DFT (r2SCAN) predicts that ordered W0.25Mo0.75 [R-3m, no. 166] has a main component V_zz of the EFG tensor at W of -3.75 ×10²¹ V/m², a W quadrupolar asymmetry parameter η_Q of 0.00, a main component V_zz of the EFG tensor at Mo of -1.56 ×10²¹ V/m², a Mo quadrupolar asymmetry parameter η_Q of 0.17, a Mo NQCC (absolute value) of 0.827 MHz and a highest Mo NQR frequency of 0.247 MHz. r²SCAN+rVV10 predicts that Ba3BeZr6Cl18 [R-3c] has a main component V_zz of the EFG tensor at Be of -0.015 ×10²¹ V/m², a Be quadrupolar asymmetry parameter η_Q of 0.00, a Be NQCC (absolute value) of 0.019 MHz, a highest Be NQR frequency of 0.009 MHz, a main component V_zz of the EFG tensor at Zr of -11.1 ×10²¹ V/m² and a Zr quadrupolar asymmetry parameter η_Q of 0.18. r²SCAN+rVV10 gives NbOF3 [Aem2, no. 39] a main component V_zz of the EFG tensor at Nb of -11.7 ×10²¹ V/m², a Nb quadrupolar asymmetry parameter η_Q of 0.13, a Nb NQCC (absolute value) of 90.6 MHz, a highest Nb NQR frequency of 15.1 MHz, a main component V_zz of the EFG tensor at O of -2.37 ×10²¹ V/m² and an O quadrupolar asymmetry parameter η_Q of 0.77. DFT (r2SCAN) gives UCsP3O11 [P21/c, no. 14] a main component V_zz of the EFG tensor at Cs of 7.98 ×10²¹ V/m², a Cs quadrupolar asymmetry parameter η_Q of 0.10, a Cs NQCC (absolute value) of 0.662 MHz, a highest Cs NQR frequency of 0.142 MHz, a main component V_zz of the EFG tensor at U of 101 ×10²¹ V/m² and a U quadrupolar asymmetry parameter η_Q of 0.18. r²SCAN+rVV10 predicts that RbTl2InCl6 [R-3] has a main component V_zz of the EFG tensor at Rb of 4.29 ×10²¹ V/m², a Rb quadrupolar asymmetry parameter η_Q of 0.00, a Rb NQCC (absolute value) of 13.9 MHz, a highest Rb NQR frequency of 6.93 MHz, a main component V_zz of the EFG tensor at Tl of 1.30 ×10²¹ V/m² and a Tl quadrupolar asymmetry parameter η_Q of 0.00. DFT (r2SCAN) predicts that Ta2MnAl3 [P63/mmc] has a main component V_zz of the EFG tensor at Ta of 5.67 ×10²¹ V/m², a Ta quadrupolar asymmetry parameter η_Q of 0.51, a Ta NQCC (absolute value) of 435 MHz, a highest Ta NQR frequency of 90.6 MHz, a main component V_zz of the EFG tensor at Mn of 1.41 ×10²¹ V/m² and a Mn quadrupolar asymmetry parameter η_Q of 0.36. DFT (r2SCAN) gives Sr2CuAu6Si [R-3m] a main component V_zz of the EFG tensor at Sr of -0.33 ×10²¹ V/m², a Sr quadrupolar asymmetry parameter η_Q of 0.14, a Sr NQCC (absolute value) of 2.45 MHz, a highest Sr NQR frequency of 0.408 MHz, a main component V_zz of the EFG tensor at Cu of -3.50 ×10²¹ V/m² and a Cu quadrupolar asymmetry parameter η_Q of 0.01. DFT (r2SCAN) gives LaRh2GaGe [I4mm] a main component V_zz of the EFG tensor at La of -11.7 ×10²¹ V/m², a La quadrupolar asymmetry parameter η_Q of 0.00, a La NQCC (absolute value) of 58.5 MHz, a highest La NQR frequency of 12.5 MHz, a main component V_zz of the EFG tensor at Rh of 0.69 ×10²¹ V/m² and a Rh quadrupolar asymmetry parameter η_Q of 0.96. DFT (r2SCAN) gives Ir3Zr2Mg2 [R-3m, no. 166] a main component V_zz of the EFG tensor at Mg of -1.59 ×10²¹ V/m², a Mg quadrupolar asymmetry parameter η_Q of 0.00, a Mg NQCC (absolute value) of 7.64 MHz, a highest Mg NQR frequency of 2.29 MHz, a main component V_zz of the EFG tensor at Zr of 8.86 ×10²¹ V/m² and a Zr quadrupolar asymmetry parameter η_Q of 0.00. r²SCAN+U predicts that CuCa2Po4O10Cl2 [P-1, no. 2] has a main component V_zz of the EFG tensor at Ca of 2.71 ×10²¹ V/m², a Ca quadrupolar asymmetry parameter η_Q of 0.72, a Ca NQCC (absolute value) of 2.67 MHz, a highest Ca NQR frequency of 0.541 MHz, a main component V_zz of the EFG tensor at Cu of -11.6 ×10²¹ V/m² and a Cu quadrupolar asymmetry parameter η_Q of 0.12. DFT (r2SCAN) gives Al2Ir2MnTi2Mg [P-4m2, no. 115] a main component V_zz of the EFG tensor at Mg of -0.04 ×10²¹ V/m², a main component V_zz of the EFG tensor at Ti of 0.98 ×10²¹ V/m², a Ti quadrupolar asymmetry parameter η_Q of 0.88, a Ti NQCC (absolute value) of 5.85 MHz, a highest Ti NQR frequency of 1.15 MHz and a main component V_zz of the EFG tensor at Mn of -0.17 ×10²¹ V/m². DFT (r2SCAN) predicts that Al2CoTa [P4/mmm, no. 123] has a main component V_zz of the EFG tensor at Ta of 14.9 ×10²¹ V/m², a Ta quadrupolar asymmetry parameter η_Q of 0.00, a Ta NQCC (absolute value) of 1143 MHz, a highest Ta NQR frequency of 245 MHz, a main component V_zz of the EFG tensor at Co of 2.95 ×10²¹ V/m² and a Co quadrupolar asymmetry parameter η_Q of 0.00. DFT (r2SCAN) predicts that PtPd2Ni2Fe2 [C2/m, no. 12] has a main component V_zz of the EFG tensor at Fe of -1.22 ×10²¹ V/m², a Fe quadrupolar asymmetry parameter η_Q of 0.76, a main component V_zz of the EFG tensor at Ni of -3.86 ×10²¹ V/m², a Ni quadrupolar asymmetry parameter η_Q of 0.09, a Ni NQCC (absolute value) of 15.1 MHz and a highest Ni NQR frequency of 7.57 MHz. DFT (r2SCAN) gives Mg2Pd5ZnSi2 [P4/mbm] a main component V_zz of the EFG tensor at Mg of -0.92 ×10²¹ V/m², a Mg quadrupolar asymmetry parameter η_Q of 0.61, a Mg NQCC (absolute value) of 4.45 MHz, a highest Mg NQR frequency of 1.26 MHz, a main component V_zz of the EFG tensor at Zn of -1.84 ×10²¹ V/m² and a Zn quadrupolar asymmetry parameter η_Q of 0.00. DFT (r2SCAN) predicts that SrBaGeO4 [P21/m, no. 11] has a main component V_zz of the EFG tensor at Ba of -9.41 ×10²¹ V/m², a Ba quadrupolar asymmetry parameter η_Q of 0.32, a Ba NQCC (absolute value) of 53.7 MHz, a highest Ba NQR frequency of 27.3 MHz, a main component V_zz of the EFG tensor at Sr of -6.33 ×10²¹ V/m² and a Sr quadrupolar asymmetry parameter η_Q of 0.39. DFT (r2SCAN) predicts that AgPd3B [Pm-3m, no. 221] has a main component V_zz of the EFG tensor at Pd of 0.62 ×10²¹ V/m², a Pd quadrupolar asymmetry parameter η_Q of 0.00, a Pd NQCC (absolute value) of 9.96 MHz, a highest Pd NQR frequency of 2.99 MHz, a main component V_zz of the EFG tensor at Ag of 0.00 ×10²¹ V/m² and a main component V_zz of the EFG tensor at B of 0.00 ×10²¹ V/m².